Relaxed structures from a DFT study of interstitial O near the interface of orthorhombic Hf0.5Zr0.5O2(100) on amorphous Al2O3

They can include metastable forms and reference structures, such as a clean host or a free molecule. Learned potentials proposed many of the starting structures, and made any amorphous part.

A periodic cell (Al54Hf25O182Zr25, charge -1, net moment 1 μB), relaxed in r2SCAN:
286
Lattice="11.3069 0 0 0.0483 11.343 0 0 0 24.4208" pbc="T T T"
O 7.111 3.952 0.018
O 6.191 1.596 0.07
O 3.616 8.18 0.109
O 7.529 8.69 0.117
O 4.481 10.782 0.098
O 1.376 3.4 0.161
O 4.695 4.482 0.214
O 8.616 6.115 0.15
O 10.084 10.075 0.385
O 9.016 2.179 0.532
O 11.125 6.443 0.515
O 1.809 10.978 0.526
Zr 6.427 11.097 0.93
Zr 1.909 1.642 1.133
Zr 8.864 4.246 1.143
Zr 4.14 6.387 1.054
Zr 11.103 8.313 1.229
Hf 1.073 5.062 1.421
Hf 5.541 3.041 1.45
Hf 7.55 7.207 1.502
Hf 3.254 9.73 1.458
Hf 9.881 0.607 1.55
O 3.787 1.821 1.788
O 8.169 10.942 1.961
O 10.65 4.043 2.075
O 1.551 8.591 2.064
O 5.934 6.149 2.217
O 9.443 7.913 2.414
O 0.418 1.128 2.495
O 7.31 3.405 2.548
O 2.799 5.631 2.528
O 5.096 10.205 2.463
O 6.067 1.213 2.687
O 3.87 7.991 2.723
O 1.632 3.388 2.776
O 8.372 5.665 2.79
O 10.576 10.26 2.864
O 0.378 6.402 3.096
O 7.096 8.531 3.099
O 2.648 10.934 3.118
O 9.398 1.75 3.223
O 4.876 3.927 3.21
Zr 4.354 0.639 3.718
Zr 8.803 9.652 3.709
Zr 11.149 2.885 3.783
Zr 2.118 7.428 3.79
Zr 6.591 5.124 3.865
Hf 7.561 1.838 4.069
Hf 3.073 4.08 4.111
Hf 9.885 6.363 4.072
Hf 5.33 8.656 4.083
Hf 0.807 10.891 4.102
O 3.171 2.015 4.614
O 0.946 8.854 4.647
O 7.717 11.113 4.615
O 10.005 4.331 4.656
O 5.438 6.612 4.681
O 0.146 1.272 5.13
O 2.412 5.82 5.127
O 9.218 8.09 5.087
O 4.686 10.389 5.113
O 6.941 3.524 5.179
O 5.801 1.3 5.359
O 1.312 3.548 5.404
O 8.098 5.825 5.372
O 3.556 8.126 5.373
O 10.368 10.364 5.439
O 8.839 2.011 5.828
O 4.349 4.286 5.829
O 11.128 6.559 5.811
O 6.63 8.848 5.786
O 2.088 11.078 5.828
Zr 1.946 1.784 6.411
Zr 8.755 4.079 6.417
Zr 4.232 6.362 6.408
Zr 11.004 8.628 6.418
Zr 6.513 10.902 6.39
Hf 9.975 0.604 6.736
Hf 5.498 2.872 6.742
Hf 0.97 5.141 6.729
Hf 7.774 7.418 6.704
Hf 3.261 9.696 6.738
O 6.093 6.24 7.227
O 3.786 1.712 7.283
O 10.591 3.977 7.295
O 1.539 8.581 7.298
O 8.318 10.807 7.306
O 0.455 1.1 7.736
O 2.74 5.655 7.71
O 7.264 3.408 7.76
O 9.526 7.939 7.766
O 5.05 10.199 7.78
O 6.15 1.153 8.023
O 8.465 5.667 7.986
O 3.911 7.954 7.989
O 1.615 3.383 8.053
O 10.641 10.193 8.052
O 7.158 8.501 8.416
O 9.402 1.768 8.477
O 4.898 3.971 8.479
O 0.386 6.286 8.454
O 2.68 10.805 8.487
Zr 4.388 0.586 9.046
Zr 6.639 5.159 9.011
Zr 2.134 7.385 9.02
Zr 11.111 2.857 9.064
Zr 8.816 9.699 9.119
Hf 0.827 10.805 9.307
Hf 7.609 1.861 9.419
Hf 3.103 3.998 9.371
Hf 9.901 6.382 9.365
Hf 5.393 8.587 9.392
O 5.374 6.539 9.793
O 3.177 1.959 9.936
O 0.941 8.806 9.936
O 10.052 4.359 9.983
O 7.709 11.195 9.95
O 2.445 5.727 10.238
O 0.189 1.174 10.303
O 7.019 3.596 10.35
O 9.344 8.099 10.425
O 8.067 5.9 10.547
O 4.748 10.331 10.453
O 3.527 8.069 10.649
O 5.731 1.365 10.698
O 1.294 3.476 10.726
O 10.274 10.433 10.652
O 6.883 8.916 10.925
O 8.895 2.024 11.162
O 4.364 4.22 11.198
O 11.134 6.594 11.214
O 2.129 10.91 11.193
Zr 1.855 1.54 11.55
Zr 4.142 6.275 11.609
Zr 8.623 4.164 11.665
Zr 11.072 8.763 11.686
Zr 6.478 10.872 11.689
Hf 0.829 5.046 11.926
Hf 7.908 7.432 11.964
Hf 3.396 9.522 12.144
Hf 9.992 0.598 12.195
Hf 5.317 2.736 12.225
O 5.951 6.853 12.295
O 10.445 4.125 12.654
O 2.438 5.852 12.732
O 8.379 10.738 12.727
O 3.386 1.99 12.772
O 0.348 1.648 12.937
O 1.491 8.478 12.878
O 7.091 3.371 12.965
O 5.265 9.686 12.966
O 8.349 5.727 13.103
O 11.181 10.398 13.066
O 5.942 0.916 13.212
O 9.678 8.146 13.186
O 3.85 7.661 13.345
Al 5.598 7.863 13.845
O 9.388 1.993 13.948
Al 10.938 2.985 13.946
O 1.353 3.86 13.855
O 7.363 8.222 13.857
O 2.865 10.4 13.94
O 4.47 3.774 14.117
Al 2.22 7.085 14.054
Al 8.428 9.621 14.124
Al 2.897 2.952 14.176
Al 1.147 9.847 14.257
Al 7.872 2.748 14.399
O 0.447 6.311 14.424
Al 7.715 5.841 14.749
Al 10.325 7.327 14.667
O 5.945 6.111 14.767
Al 6.111 0.404 14.878
Al 4.551 5.135 15.206
O 2.227 8.356 15.349
O 11.302 8.69 15.316
Al 3.884 9.8 15.301
O 7.346 10.534 15.277
O 8.076 4.202 15.414
Al 1.036 4.898 15.412
O 2.82 5.689 15.361
O 6.875 1.853 15.509
O 5.175 8.537 15.482
O 9.55 9.811 15.488
O 2.315 2.308 15.615
O 10.814 3.891 15.583
O 9.022 6.692 15.701
O 0.875 11.049 15.686
O 4.728 0.005 15.816
Al 1.693 1.032 16.537
Al 9.367 4.028 16.636
Al 11.026 10.042 16.588
Al 8.309 10.329 16.826
O 3.14 9.976 16.896
O 4.527 4.866 16.965
Al 6.157 8.215 16.956
Al 2.211 8.575 17.123
Al 7.329 1.981 17.197
O 9.083 2.355 17.212
O 1.204 5.221 17.236
O 7.891 8.662 17.322
O 6.691 6.498 17.374
Al 2.982 5.601 17.494
O 9.879 10.952 17.615
Al 4.316 11.107 17.571
O 7.371 0.298 17.75
Al 8.58 6.933 17.667
O 0.505 1.493 17.78
O 3.148 7.313 17.848
O 2.848 0.856 17.881
Al 6.03 4.882 17.897
O 0.692 9.164 17.857
O 5.386 9.453 17.919
O 6.495 3.219 17.976
O 8.945 5.098 17.973
Al 10.146 1.275 18.155
O 10.341 7.124 18.296
Al 0.248 5.839 18.609
O 5.109 0.337 19.014
Al 1.671 1.123 19.207
O 3.118 5.308 19.328
Al 0.042 8.328 19.328
Al 6.936 0.077 19.462
O 1.229 6.989 19.512
Al 5.002 9.205 19.585
O 5.891 4.976 19.656
O 7.985 6.834 19.721
O 10.146 2.073 19.768
O 1.653 2.845 19.82
O 10.835 4.706 19.752
Al 3.08 7.208 19.788
O 3.227 9.191 19.85
Al 9.034 5.144 19.942
O 4.997 7.478 19.891
O 0.561 11.218 20.02
O 8.696 0.129 20.191
O 9.841 8.907 20.156
O 4.452 2.847 20.321
O 8.132 3.694 20.325
Al 3.043 3.866 20.282
O 6.781 1.629 20.368
Al 0.032 3.174 20.417
Al 6.278 3.389 20.406
Al 6.324 6.48 20.354
O 6.393 10.005 20.355
O 2.813 0.539 20.511
Al 4.496 1.097 20.463
Al 8.564 1.944 20.667
Al 2.068 10.247 20.748
Al 10.249 10.61 20.662
O 0.84 8.938 20.981
Al 8.909 7.707 21.143
O 9.327 5.997 21.556
O 3.055 7.156 21.819
O 5.03 0.312 21.991
O 2.507 4.288 21.968
O 7.75 8.724 22.045
O 0.172 2.746 22.128
O 6.441 6.272 22.087
Al 6.344 10.296 22.1
O 6.191 3.551 22.241
O 8.7 2.071 22.435
O 0.468 6.354 22.444
Al 0.274 8.116 22.412
O 2.792 10.098 22.423
O 10.319 10.559 22.421
O 5.307 8.905 22.577
Al 2.126 5.899 22.659
Al 3.604 8.554 22.8
Al 1.758 2.967 22.912
O 9.869 7.984 22.911
Al 3.649 0.144 23.102
Al 6.6 7.792 23.124
Al 7.21 2.509 23.331
Al 10.056 6 23.29
O 2.715 1.594 23.38
Al 10.159 2.461 23.443
Al 6.046 4.994 23.394
Al 8.86 9.589 23.409
O 7.443 10.874 23.395
O 10.031 4.224 23.774
O 0.823 8.928 23.839
Al 0.259 10.673 23.822
O 11.149 1.09 24.233
O 5.913 6.691 24.334
O 2.412 5.837 24.387

A periodic cell (Al54Hf25O182Zr25), relaxed in r2SCAN:
286
Lattice="11.3069 0 0 0.0483 11.343 0 0 0 24.4208" pbc="T T T"
O 7.108 3.949 0.018
O 6.185 1.593 0.07
O 3.615 8.176 0.112
O 7.533 8.683 0.109
O 4.477 10.774 0.086
O 1.382 3.397 0.159
O 4.692 4.479 0.21
O 8.616 6.113 0.155
O 10.08 10.075 0.384
O 8.999 2.175 0.517
O 11.126 6.445 0.507
O 1.806 10.977 0.521
Zr 6.417 11.099 0.928
Zr 1.903 1.637 1.131
Zr 8.857 4.244 1.142
Zr 4.138 6.381 1.052
Zr 11.096 8.312 1.23
Hf 5.534 3.039 1.449
Hf 1.069 5.06 1.414
Hf 9.87 0.61 1.548
Hf 7.545 7.208 1.502
Hf 3.247 9.73 1.456
O 3.781 1.817 1.791
O 8.16 10.941 1.961
O 10.643 4.043 2.072
O 1.544 8.595 2.063
O 5.924 6.156 2.218
O 9.434 7.916 2.416
O 0.408 1.131 2.495
O 7.3 3.407 2.55
O 2.788 5.634 2.524
O 5.084 10.21 2.464
O 6.059 1.213 2.689
O 3.86 7.995 2.729
O 1.623 3.39 2.777
O 8.361 5.666 2.792
O 10.568 10.265 2.864
O 0.364 6.409 3.092
O 7.085 8.532 3.105
O 2.637 10.935 3.12
O 9.386 1.754 3.221
O 4.865 3.931 3.209
Zr 4.343 0.641 3.717
Zr 8.792 9.658 3.707
Zr 11.137 2.89 3.78
Zr 2.106 7.43 3.787
Zr 6.578 5.128 3.864
Hf 7.548 1.841 4.068
Hf 3.061 4.084 4.108
Hf 9.871 6.371 4.07
Hf 5.317 8.657 4.086
Hf 0.797 10.896 4.099
O 3.159 2.017 4.621
O 0.933 8.859 4.648
O 7.701 11.115 4.623
O 9.991 4.338 4.659
O 5.423 6.614 4.688
O 0.135 1.277 5.133
O 2.398 5.823 5.124
O 9.203 8.096 5.093
O 4.675 10.393 5.122
O 6.927 3.529 5.184
O 5.787 1.305 5.362
O 1.296 3.552 5.404
O 8.08 5.836 5.379
O 3.542 8.13 5.384
O 10.351 10.371 5.436
O 8.826 2.019 5.83
O 4.336 4.29 5.833
O 11.112 6.566 5.812
O 6.61 8.851 5.807
O 2.073 11.079 5.841
Zr 1.934 1.788 6.409
Zr 8.735 4.087 6.413
Zr 4.213 6.366 6.408
Zr 10.994 8.633 6.406
Zr 6.493 10.906 6.39
Hf 9.966 0.615 6.727
Hf 5.482 2.875 6.741
Hf 0.949 5.145 6.723
Hf 7.756 7.425 6.714
Hf 3.246 9.697 6.748
O 6.073 6.257 7.243
O 3.772 1.711 7.295
O 10.57 3.979 7.3
O 1.523 8.582 7.3
O 8.304 10.815 7.311
O 0.44 1.108 7.746
O 2.716 5.658 7.705
O 7.248 3.412 7.77
O 9.51 7.954 7.777
O 5.037 10.2 7.807
O 6.134 1.152 8.028
O 8.447 5.673 7.99
O 3.889 7.955 8.01
O 10.639 10.2 8.04
O 1.595 3.386 8.051
O 9.382 1.765 8.487
O 4.882 3.981 8.479
O 0.36 6.292 8.457
O 7.15 8.506 8.464
O 2.667 10.8 8.516
Zr 6.613 5.168 9.011
Zr 2.109 7.384 9.018
Zr 4.374 0.583 9.053
Zr 11.09 2.867 9.057
Zr 8.826 9.722 9.094
Hf 0.803 10.818 9.31
Hf 7.58 1.865 9.416
Hf 3.083 4.005 9.357
Hf 9.87 6.404 9.361
Hf 5.37 8.59 9.412
O 5.349 6.542 9.817
O 3.158 1.96 9.932
O 0.927 8.812 9.945
O 10.051 4.383 9.999
O 7.687 11.184 9.972
O 2.433 5.728 10.225
O 0.164 1.188 10.32
O 6.978 3.599 10.366
O 9.294 8.124 10.449
O 8.037 5.912 10.543
O 4.71 10.333 10.519
O 10.279 10.437 10.632
O 5.713 1.355 10.706
O 1.276 3.483 10.721
O 3.504 8.063 10.688
O 6.764 8.903 11.016
O 8.859 2.048 11.152
O 4.339 4.221 11.199
O 11.104 6.621 11.207
O 2.081 10.91 11.248
Zr 1.857 1.567 11.544
Zr 4.115 6.26 11.618
Zr 8.598 4.192 11.659
Zr 11.048 8.761 11.676
Zr 6.476 10.877 11.711
Hf 0.764 5.044 11.906
Hf 7.882 7.441 11.98
Hf 3.366 9.525 12.143
Hf 9.959 0.644 12.152
Hf 5.335 2.756 12.218
O 5.91 6.829 12.337
O 10.419 4.108 12.662
O 2.371 5.88 12.695
O 8.399 10.707 12.693
O 3.402 1.974 12.771
O 0.357 1.629 12.946
O 1.478 8.536 12.912
O 7.094 3.413 12.977
O 8.333 5.746 13.096
O 11.066 10.42 13.078
O 6.055 0.953 13.214
O 9.696 8.165 13.221
O 5.151 9.813 13.191
O 3.815 7.671 13.446
O 7.355 8.261 13.836
O 9.389 1.981 13.922
O 1.35 3.862 13.857
Al 5.614 7.768 13.909
Al 10.942 2.973 13.95
Al 2.15 7.056 14.018
O 2.824 10.404 13.968
O 4.464 3.8 14.081
Al 8.567 9.568 14.099
Al 1.104 10.117 14.15
Al 2.904 2.956 14.167
Al 7.903 2.781 14.391
O 0.353 6.337 14.434
Al 7.761 5.832 14.766
O 5.976 6.087 14.8
Al 10.32 7.521 14.827
Al 6.311 0.424 14.864
Al 4.194 9.937 15.043
Al 4.548 5.131 15.202
O 7.622 10.609 15.24
O 2.816 5.706 15.326
O 0.523 8.677 15.328
O 8.125 4.209 15.42
Al 0.997 4.932 15.398
O 6.933 1.9 15.522
O 5.26 8.523 15.498
O 9.71 9.322 15.545
O 2.387 2.28 15.617
O 10.83 3.856 15.593
O 1.806 8.028 15.602
O 0.779 11.149 15.634
O 9.02 6.686 15.747
O 4.925 0.031 15.801
Al 1.674 1.047 16.523
O 3.218 9.922 16.565
Al 11.093 10.007 16.585
Al 9.395 4.017 16.657
Al 8.36 10.269 16.837
O 4.509 4.838 16.953
Al 6.142 8.171 17.003
Al 7.349 1.971 17.215
O 9.097 2.352 17.241
O 1.205 5.225 17.221
Al 2.349 8.655 17.284
O 6.684 6.469 17.41
O 7.855 8.654 17.371
Al 2.976 5.593 17.488
O 9.906 10.948 17.504
Al 4.336 11.033 17.493
O 7.396 0.266 17.726
Al 8.586 6.924 17.681
O 2.796 0.67 17.847
O 0.512 1.505 17.784
O 3.248 7.296 17.837
Al 6.003 4.861 17.908
O 0.774 9.236 17.891
O 5.325 9.424 17.916
O 6.506 3.212 17.986
O 9.011 5.105 17.991
Al 10.153 1.257 18.163
O 10.374 7.177 18.248
Al 0.242 5.853 18.584
O 5.105 0.329 18.956
Al 1.672 1.093 19.196
O 3.121 5.296 19.323
Al 0.067 8.343 19.329
Al 6.938 0.072 19.431
O 1.26 7.005 19.456
Al 4.993 9.213 19.596
O 5.878 4.971 19.667
O 8.006 6.825 19.717
O 3.189 9.192 19.737
O 10.166 2.081 19.769
O 1.674 2.823 19.804
O 10.868 4.726 19.763
Al 3.105 7.171 19.795
O 5.005 7.492 19.923
Al 9.054 5.133 19.957
O 0.556 11.206 20.013
O 8.726 0.132 20.128
O 9.854 8.905 20.151
O 6.793 1.615 20.345
O 4.462 2.829 20.303
O 8.136 3.69 20.319
Al 3.055 3.85 20.279
O 6.393 10.012 20.34
Al 4.508 1.077 20.426
Al 0.058 3.178 20.409
Al 6.283 3.379 20.406
Al 6.338 6.476 20.352
O 2.824 0.519 20.487
Al 8.577 1.943 20.652
Al 2.07 10.235 20.732
Al 10.251 10.607 20.666
O 0.854 8.923 20.978
Al 8.921 7.706 21.148
O 9.333 5.993 21.562
O 3.059 7.153 21.804
O 5.034 0.303 21.967
O 2.516 4.283 21.959
O 7.752 8.728 22.034
O 0.183 2.748 22.122
O 6.459 6.264 22.084
Al 6.349 10.292 22.092
O 6.2 3.537 22.239
O 8.707 2.06 22.421
O 0.474 6.353 22.435
Al 0.278 8.113 22.415
O 2.816 10.079 22.39
O 10.315 10.56 22.419
O 5.313 8.897 22.566
Al 2.129 5.892 22.651
Al 3.614 8.542 22.807
Al 1.766 2.962 22.91
O 9.871 7.985 22.904
Al 3.657 0.138 23.083
Al 6.606 7.785 23.119
Al 7.224 2.499 23.338
Al 10.06 5.995 23.293
O 2.715 1.582 23.37
Al 10.162 2.46 23.433
Al 6.049 4.986 23.389
Al 8.857 9.588 23.41
O 7.441 10.873 23.392
O 10.032 4.221 23.774
O 0.824 8.933 23.837
Al 0.253 10.675 23.826
O 11.144 1.092 24.234
O 5.909 6.687 24.327
O 2.411 5.834 24.379

A periodic cell (Al54Hf25O182Zr25, charge +1, net moment 1 μB), relaxed in r2SCAN:
286
Lattice="11.3069 0 0 0.0483 11.343 0 0 0 24.4208" pbc="T T T"
O 7.115 3.955 0.024
O 6.201 1.594 0.073
O 3.626 8.184 0.105
O 7.523 8.704 0.118
O 4.494 10.779 0.094
O 1.389 3.407 0.165
O 4.7 4.481 0.212
O 8.62 6.125 0.152
O 10.084 10.089 0.379
O 9.013 2.184 0.517
O 11.13 6.457 0.515
O 1.817 10.986 0.528
Zr 6.432 11.092 0.926
Zr 4.143 6.385 1.044
Zr 1.911 1.646 1.134
Zr 8.865 4.254 1.137
Zr 11.101 8.33 1.23
Hf 5.542 3.038 1.445
Hf 1.072 5.069 1.41
Hf 9.879 0.616 1.542
Hf 7.548 7.215 1.499
Hf 3.256 9.73 1.452
O 3.789 1.817 1.799
O 8.173 10.943 1.969
O 10.648 4.047 2.077
O 1.553 8.591 2.064
O 5.929 6.164 2.222
O 9.439 7.918 2.417
O 0.413 1.133 2.497
O 2.793 5.635 2.522
O 5.093 10.205 2.466
O 7.308 3.407 2.552
O 6.069 1.21 2.688
O 3.869 7.991 2.726
O 1.629 3.389 2.777
O 8.367 5.668 2.792
O 10.586 10.254 2.849
O 0.371 6.401 3.104
O 7.095 8.531 3.114
O 2.646 10.932 3.122
O 9.393 1.748 3.226
O 4.874 3.93 3.211
Zr 4.351 0.637 3.707
Zr 8.806 9.658 3.698
Zr 11.14 2.891 3.774
Zr 2.114 7.423 3.778
Zr 6.586 5.123 3.855
Hf 7.552 1.836 4.062
Hf 3.067 4.078 4.1
Hf 9.875 6.366 4.067
Hf 5.324 8.649 4.078
Hf 0.804 10.895 4.085
O 3.164 2.012 4.621
O 0.939 8.856 4.646
O 7.702 11.106 4.623
O 9.991 4.334 4.665
O 5.433 6.604 4.697
O 0.141 1.272 5.133
O 2.404 5.813 5.126
O 9.207 8.091 5.095
O 4.68 10.383 5.118
O 6.931 3.525 5.188
O 5.79 1.298 5.362
O 1.298 3.546 5.401
O 8.08 5.832 5.389
O 3.545 8.117 5.374
O 10.347 10.37 5.416
O 8.829 2.014 5.834
O 4.338 4.278 5.84
O 11.114 6.558 5.82
O 6.61 8.837 5.823
O 2.074 11.073 5.837
Zr 1.943 1.782 6.395
Zr 8.735 4.078 6.41
Zr 4.215 6.349 6.395
Zr 10.997 8.628 6.382
Zr 6.498 10.896 6.378
Hf 9.98 0.613 6.708
Hf 5.491 2.863 6.736
Hf 0.949 5.131 6.714
Hf 7.756 7.413 6.717
Hf 3.248 9.688 6.72
O 3.78 1.7 7.295
O 10.569 3.962 7.305
O 6.071 6.257 7.266
O 1.527 8.56 7.288
O 8.316 10.807 7.303
O 0.448 1.103 7.747
O 2.713 5.644 7.712
O 7.254 3.393 7.78
O 9.514 7.949 7.78
O 5.033 10.182 7.791
O 6.141 1.131 8.029
O 1.6 3.373 8.046
O 8.443 5.663 8.005
O 3.887 7.934 7.991
O 10.665 10.194 8.013
O 9.386 1.726 8.5
O 4.885 3.965 8.487
O 0.356 6.269 8.467
O 7.157 8.507 8.501
O 2.675 10.785 8.498
Zr 4.372 0.569 9.034
Zr 6.608 5.144 9.017
Zr 2.093 7.382 8.991
Zr 8.867 9.721 9.049
Zr 11.097 2.85 9.051
Hf 3.078 3.995 9.344
Hf 0.82 10.823 9.293
Hf 7.585 1.821 9.417
Hf 9.87 6.391 9.357
Hf 5.341 8.564 9.361
O 5.333 6.517 9.831
O 3.172 1.957 9.93
O 0.905 8.804 9.921
O 10.056 4.361 10.002
O 7.644 11.095 9.974
O 2.416 5.721 10.237
O 0.175 1.181 10.326
O 6.984 3.558 10.369
O 9.276 8.134 10.446
O 4.729 10.303 10.497
O 8.05 5.873 10.565
O 3.476 8.059 10.649
O 10.288 10.443 10.629
O 5.71 1.337 10.708
O 1.288 3.471 10.719
O 6.676 8.748 11.086
O 8.869 2.001 11.164
O 4.339 4.236 11.211
O 11.065 6.61 11.227
O 2.1 10.905 11.193
Zr 1.87 1.552 11.54
Zr 4.031 6.261 11.596
Zr 8.618 4.132 11.651
Zr 11.072 8.78 11.666
Zr 6.443 10.881 11.713
Hf 0.769 5.037 11.896
Hf 7.985 7.392 11.979
Hf 3.354 9.53 12.12
Hf 10.02 0.61 12.172
Hf 5.335 2.759 12.205
O 5.955 6.872 12.299
O 8.379 10.707 12.644
O 10.426 4.106 12.668
O 2.34 5.904 12.714
O 3.416 1.971 12.764
O 1.488 8.507 12.836
O 0.375 1.637 12.944
O 7.095 3.407 12.982
O 8.359 5.731 13.132
O 5.191 9.77 13.147
O 11.148 10.377 13.109
O 6.034 0.943 13.205
O 9.671 8.153 13.2
O 3.834 7.656 13.361
O 7.347 8.246 13.813
O 9.406 1.977 13.928
O 1.357 3.866 13.853
Al 5.59 7.897 13.858
O 2.853 10.417 13.921
Al 10.957 2.971 13.955
Al 8.458 9.59 14.008
O 4.446 3.806 14.083
Al 2.154 7.12 14.058
Al 2.9 2.94 14.159
Al 1.177 9.863 14.271
Al 7.918 2.775 14.39
O 0.376 6.322 14.44
O 5.92 6.115 14.672
Al 10.237 7.258 14.665
Al 7.691 5.808 14.775
Al 6.276 0.441 14.865
Al 4.133 9.969 15.103
Al 4.503 5.164 15.17
O 7.552 10.584 15.24
O 2.791 5.758 15.319
O 1.823 8.372 15.324
O 8.11 4.201 15.432
Al 1.026 4.914 15.408
O 9.599 9.681 15.398
O 6.951 1.89 15.512
O 5.227 8.549 15.486
O 10.812 8.831 15.485
O 2.343 2.292 15.607
O 10.827 3.87 15.591
O 8.953 6.697 15.712
O 0.872 11.049 15.677
O 4.896 0.071 15.809
Al 1.71 1.029 16.529
O 3.237 9.972 16.644
Al 9.395 4.006 16.669
Al 11.194 10.132 16.782
O 4.508 4.887 16.921
Al 8.304 10.317 16.869
Al 6.147 8.196 16.982
Al 2.295 8.606 17.021
Al 7.343 1.993 17.209
O 1.216 5.226 17.224
O 9.097 2.345 17.267
O 6.688 6.476 17.334
O 7.887 8.661 17.321
Al 2.98 5.625 17.502
Al 4.348 11.064 17.535
O 9.868 10.927 17.575
O 7.362 0.294 17.729
Al 8.598 6.934 17.689
O 0.488 1.406 17.772
O 3.183 7.342 17.795
O 2.835 0.753 17.868
O 6.485 3.231 17.949
Al 5.995 4.88 17.89
O 0.846 9.21 17.92
O 5.379 9.457 17.919
O 9.011 5.117 17.977
Al 10.127 1.251 18.237
O 10.384 7.182 18.257
Al 0.256 5.864 18.59
O 5.11 0.332 19.003
Al 1.675 1.112 19.205
O 3.155 5.328 19.31
Al 0.099 8.336 19.35
Al 6.944 0.104 19.451
O 1.268 6.989 19.493
O 5.897 4.982 19.649
Al 5.031 9.232 19.603
O 8.008 6.841 19.693
O 10.195 2.13 19.793
O 1.679 2.856 19.771
O 10.868 4.747 19.764
Al 3.109 7.233 19.779
O 3.255 9.209 19.841
O 5.031 7.496 19.864
Al 9.062 5.154 19.953
O 0.561 11.211 20.009
O 8.771 0.181 20.074
O 9.87 8.916 20.148
O 4.471 2.85 20.308
O 8.14 3.715 20.31
Al 3.067 3.878 20.263
Al 6.343 6.484 20.348
O 6.441 10.026 20.349
O 6.817 1.641 20.354
Al 0.086 3.22 20.429
Al 6.29 3.398 20.418
O 2.81 0.551 20.511
Al 4.493 1.099 20.452
Al 8.598 1.983 20.658
Al 10.265 10.615 20.666
Al 2.088 10.25 20.752
O 0.868 8.936 20.988
Al 8.93 7.722 21.144
O 9.331 6.012 21.557
O 3.075 7.166 21.803
O 2.524 4.298 21.946
O 5.037 0.315 21.975
O 7.762 8.728 22.042
O 0.21 2.768 22.132
O 6.454 6.273 22.078
Al 6.352 10.307 22.099
O 6.215 3.546 22.245
O 8.726 2.078 22.423
O 0.48 6.362 22.439
Al 0.289 8.121 22.422
O 2.806 10.107 22.422
O 10.317 10.574 22.416
Al 2.14 5.908 22.642
O 5.318 8.909 22.555
Al 3.617 8.56 22.797
Al 1.793 2.983 22.919
O 9.882 7.996 22.909
Al 3.665 0.153 23.102
Al 6.607 7.794 23.117
Al 7.241 2.505 23.344
Al 10.066 6.011 23.293
O 2.739 1.605 23.388
Al 10.183 2.474 23.435
Al 6.057 4.993 23.391
Al 8.865 9.597 23.408
O 7.455 10.886 23.386
O 10.041 4.235 23.775
O 0.83 8.944 23.843
Al 0.264 10.687 23.822
O 11.159 1.102 24.233
O 5.92 6.691 24.327
O 2.418 5.839 24.374
